First-principles data

At the DFT (PBEsol) level, olivine-type lithium iron(II) arsenate shows a ρ of 4.336 g cm⁻³, a nearest-neighbor distance averaged over all atoms of 1.826 Å, a lattice parameter along the a axis of 10.49 Å, a cell parameter along the b axis of 6.019 Å, a lattice constant c of 4.894 Å and a mean distance d_avg of the 4 nearest atoms from the As site of 1.743 Å.